formula	symmetry	case	functional	remark	defect formation energy [eV]
Ca3AsP2	P-62m	neutral Ca vacancy (site 1 of 2), 36-atom cell, from the pure elements	r2SCAN	-	4.4
Fe3PtPdNi7	Pmm2	neutral Pd-on-Fe antisite (next to 10 Ni and 2 Pt), 48-atom cell, from the pure elements	BEEF-vdW	doubtful: it includes the strain energy of another functional's geometry	0.6
hexagonal Zr6FeAl2	#189	neutral Al on the Zr site (Al_Zr) (14-fold site), 27-atom cell, μi = μi(pure element)	r2SCAN	doubtful: it includes the strain energy of another functional's geometry	-0.5
rhombohedral Ce5Fe2B6	#166	neutral missing Ce atom (v_Ce) (17-fold site), 52-atom cell, μi = μi(pure element)	BEEF-vdW	doubtful: it includes the strain energy of another functional's geometry	1.8
tetragonal Ti2TaAg3Al6	#107	neutral Ta on the Ag site (Ta_Ag) (next to 6 Ag, 2 Al and 4 Ti), 48-atom cell, μi = μi(pure element)	r²SCAN+rVV10	-	0.9
monoclinic Fe2P2O7	#14	neutral missing O atom (v_O) (site 1 of 4), 44-atom cell, μi = μi(pure element)	r²SCAN+rVV10	-	4.2
SrLaAuIn	F-43m	neutral La-on-In antisite, 32-atom cell, from the pure elements	r²SCAN+SOC	doubtful: it includes the strain energy of another functional's geometry	2.0
TaMo	P4mm	neutral N interstitial, 24-atom cell, Ta-rich	PBEsol	-	-1.9
Ta4WRu3	I4/mmm	neutral Ta vacancy, 32-atom cell, from the pure elements	PBEsol	-	2.0
hexagonal Mg6AuBi2	#189	neutral Mg on the Bi site (Mg_Bi), 27-atom cell, μi = μi(pure element)	PBEsol+SOC	-	1.4
TiRu3O8	P2/m	neutral Ti-on-Ru antisite (site 2 of 2), 48-atom cell, from the pure elements	MACE-MPA-0 (machine-learned potential)	-	-5.2
rhombohedral La8As3P3N	#166	neutral missing As atom (v_As), 30-atom cell, μi = μi(pure element)	r2SCAN	-	3.6
cubic YSc7	#225	neutral O interstitial defect (O_i), 32-site supercell, μ_Y at the Y-rich limit	PBEsol	-	-6.1
TaNbSn	I4mm	neutral Nb-on-Ta antisite, 27-atom cell, from the pure elements	BLYP	doubtful: it includes the strain energy of another functional's geometry	-0.2
tetragonal LaRhGa6	#123	neutral missing Rh atom (v_Rh), 32-atom cell, μi = μi(pure element)	PET-MAD-S 1.6 (machine-learned potential)	-	2.4
trigonal RbScGeCl6	#149	neutral missing Cl atom (v_Cl), 27-atom cell, μi = μi(pure element)	r2SCAN	-	3.2